chalcopyrite CdSiAs2, -1% isotropic strain within the (100) plane | DFT-r2SCAN | strain energy per atom: 1.515 meV per atom | average in-plane stress (tensile positive): -1.025 GPa
CdHgZn2S4 in R3m, -4.5% uniaxial strain along [11-20], other dimensions held | r2SCAN+D3(BJ) | strain energy per atom: 14.18 meV per atom | applied uniaxial stress (σ > 0 for tension): -4.580 GPa